{"formula": "BaPdZnIn", "sg": "R3m, No. 160", "xc": "DFT-r2SCAN", "Vzz(In) [×10²¹ V/m²]": -1.21, "electric field gradient asymmetry η at the indium nucleus": 0.00, "magnitude of e²qQ/h at the In site [MHz]": 22.6, "highest In NQR frequency [MHz]": 3.76}
{"formula": "Tl5Te2Br", "sg": "I4/mcm", "xc": "r2SCAN+rVV10", "me* (∥ ab) [m_0]": 0.26, "electron mass parallel to the c-axis [m_0]": 0.21}
{"formula": "Ba₃Au₂Al₃", "sg": "Cmcm, No. 63", "xc": "DFT-r2SCAN", "mean atoms-in-molecules (AIM) charge on Ba [e]": 1.14, "mean atoms-in-molecules (AIM) charge on Au [e]": -2.38, "mean atoms-in-molecules (AIM) charge on Al [e]": 0.45}
{"formula": "ZrNiSb", "sg": "Pnma, No. 62", "xc": "DFT-r2SCAN", "shear modulus G [GPa]": 59.0, "modulus of elasticity [GPa]": 156, "Poisson ratio": 0.32, "crystal density [g/cm^3]": 8.45, "bulk modulus [GPa]": 145, "elastic anisotropy index Aᵁ": 0.32}
{"formula": "KGdAuSe₃", "sg": "Cmcm, No. 63", "xc": "r2SCAN+rVV10", "formation enthalpy [eV/atom]": -1.3}
{"formula": "magnesium telluride", "sg": "P6₃/mmc, No. 194", "xc": "r2SCAN+rVV10", "bulk modulus K [GPa]": 52}
{"formula": "AlTa₃(PO₄)₆", "sg": "R3, No. 146", "xc": "DFT-r2SCAN", "spin-orbit-corrected cohesive energy E_coh [eV/atom]": 6.11}
{"formula": "CaMgPd₂In₄", "sg": "Amm2, No. 38", "xc": "DFT-r2SCAN", "formation enthalpy [eV/atom]": -0.6}
{"formula": "LaMg5Ni", "sg": "Cmcm", "xc": "DFT-r2SCAN", "elastic stiffness C11 [GPa]": 71.9, "elastic stiffness C12 [GPa]": 29.8, "elastic stiffness C13 [GPa]": 41.4, "elastic stiffness C22 [GPa]": 90.6, "elastic stiffness C23 [GPa]": 26.7, "elastic stiffness C33 [GPa]": 63.7}
{"formula": "BaAl₃Ge₃", "sg": "Pm3̄n, No. 223", "xc": "DFT-r2SCAN", "interband contribution to ε2 at 0.5 eV": 14, "interband contribution to ε2 at 0.75 eV": 22, "interband contribution to ε2 at 1 eV": 8.6, "interband contribution to ε2 at 1.25 eV": 4.7, "interband contribution to ε2 at 1.5 eV": 4.4, "interband contribution to ε2 at 2 eV": 13}
{"formula": "CoNi₃", "sg": "P6₃/mmc, No. 194", "xc": "DFT-r2SCAN", "density of states at the Fermi level [per eV per atom]": 1.29}
{"formula": "C14H11KO4", "sg": "C2/c", "xc": "r2SCAN+rVV10", "shear modulus G [GPa]": 6.3, "modulus of elasticity [GPa]": 16.6, "Poisson ratio": 0.31, "crystal density [g/cm^3]": 1.58, "bulk modulus [GPa]": 13.1, "elastic anisotropy index Aᵁ": 4.0}